Calculated properties

| Crystal | Space group | System | Functional | Remark | Result |
|---|---|---|---|---|---|
| H-covered Si(001)-2×1 | - | band of the twist of SiH2 bonded to two Si (one mode per cell) at the reacting site before the step H* + H* → H2(g) (with both atoms from the first of two neighbouring top atoms that aren't dimerised (SiH-H and GeH-H); each site atom also has an outer H), 2.4 nm² cell | r2SCAN+rVV10 | - | harmonic wavenumber 605 cm-1; harmonic wavenumber with D in place of H 428 cm-1 |
| clean Ge(001)-2×1 | - | band of the symmetric Si-H stretch of SiH2 bonded to Ge and Si (one mode per cell) at the reacting site after the step Si2H6(g) → Si2H5* + H* (at neighbouring atoms of two dimers in one row (bare Ge and bare Ge)), 2.6 nm² cell | PBEsol | the product may have lower forms | harmonic wavenumber 2117 cm-1 |
| InGaZnO4 | P2/m | interstitial H, Ga and Zn ordered in rows, charge +1, C1 but nearly Cs symmetry, local vibrational mode: the 2nd highest of 3, a bend or wag of H across its bond to O | r2SCAN | - | harmonic wavenumber 867 cm-1; harmonic wavenumber (¹⁸O in place of ¹⁶O at an O 0.97 Å from the defect's H) 865 cm-1 |
| β-Si3N4(0001) with NH2 and NH coverages of 6.0 and 6.0 nm⁻² | - | band of the symmetric N-H stretch of NH2 bonded to Hf and Si (one mode per cell) at the reacting site after the step N-H* + Hf(NEtMe)4 → N-Hf(NEtMe)3* + HNEtMe, 1.5 nm² cell | rev-vdW-DF2 | such values missed their lab check in r2SCAN+rVV10; the product may have lower forms | harmonic wavenumber 3338 cm-1 |
| baddeleyite-type HfO2 | - | nearest-neighbor H(i)–N(O) pair, charge +2, at a 3-fold site of O, C1 symmetry, local vibrational mode: the highest of 3, mainly a stretch of N-H | PBEsol at r2SCAN's lattice | - | harmonic wavenumber 3243 cm-1 |
| otherwise clean GaN(10-10) | - | band of the bend of NH bonded to three Ga (2 modes per cell) at the reacting site before the step H* + H* → H2(g) (at two bonded surface atoms (Ga-H and N-H)), 1.3 nm² cell | PBEsol | - | harmonic wavenumber (intensity-weighted mean) 921 cm-1 |
| hydroxylated α-cristobalite SiO2(101) (single silanols, 4.9 OH/nm²) | - | band of the O-H stretch of hydrogen-bonded OH bonded to Si (the lower in wavenumber of 2 such; one mode per cell) at the reacting site after the step O-H* + SiMe2(NMe2)2 → O-SiMe(NMe2)2* + CH4, 1.6 nm² cell | PBEsol | such values missed their lab check in r2SCAN+rVV10; the product may have lower forms | harmonic wavenumber 2208 cm-1 |
| gaseous NbO2Cl⁺ | - | doublet, cation of: chlorodioxoniobium | ωB97X-D3(BJ) | - | harmonic wavenumber (mode 1 of 6 in ascending order) 154 cm-1; harmonic wavenumber (mode 2 of 6 in ascending order) 197 cm-1; harmonic wavenumber (mode 3 of 6 in ascending order) 228 cm-1; harmonic wavenumber (mode 4 of 6 in ascending order) 496 cm-1; harmonic wavenumber (mode 5 of 6 in ascending order) 662 cm-1; harmonic wavenumber (mode 6 of 6 in ascending order) 1073 cm-1 |
| 4H-CSi | - | nearest-neighbor H(i)–H(i) pair, 4H polytype, charge 0, C3v symmetry, local vibrational mode: the 2nd highest of 3, mainly a rattling of the whole H2 molecule, 2-fold degenerate | r2SCAN | - | harmonic wavenumber 1278 cm-1; harmonic wavenumber (from the fewer displacements used to compare functionals) 1286 cm-1 |
| α-Al2O3(0001) (hydroxylated, bridging OH: 15.3 nm⁻²) | - | band of the umbrella of CH3 bonded to Si (2 modes per cell) at the reacting site after the step O-H* + SiMe2(NMe2)2 → O-SiMe2(NMe2)* + HNMe2, 1.4 nm² cell | r2SCAN+rVV10 | such values missed their lab check in r2SCAN+rVV10; the product may have lower forms | harmonic wavenumber (intensity-weighted mean) 1247 cm-1; harmonic wavenumber with D in place of H 995 cm-1 |
| gaseous SiBrI2⁺ | - | singlet, cation of: bromodiiodosilyl radical | ωB97X-D3(BJ) | - | harmonic wavenumber (mode 1 of 6 in ascending order) 84 cm-1; harmonic wavenumber (mode 2 of 6 in ascending order) 96 cm-1; harmonic wavenumber (mode 3 of 6 in ascending order) 181 cm-1; harmonic wavenumber (mode 4 of 6 in ascending order) 226 cm-1; harmonic wavenumber (mode 5 of 6 in ascending order) 550 cm-1; harmonic wavenumber (mode 6 of 6 in ascending order) 585 cm-1 |
| AlN(10-10), with one NH2 on each top Al and one H on each top N | - | band of the rock of NH2 bonded to Al (mixed with the Al-N stretch of NH2 bonded to Al; 6 modes per cell) at the reacting site before the step N-H* + MoO2Cl2 → N-MoO2Cl* + HCl, 0.9 nm² cell | PBEsol | - | harmonic wavenumber (intensity-weighted mean) 734 cm-1 |
| amorphous Ta2O5 with 4.7 OH per nm² | - | band of the bend of OH bonded to Ta (the 2nd highest in wavenumber of 3 such; 2 modes per cell), 1.3 nm² cell | rev-vdW-DF2 | such values missed their lab check in r2SCAN+rVV10; one small patch, and a learned potential made the glass | harmonic wavenumber (intensity-weighted mean) 589 cm-1 |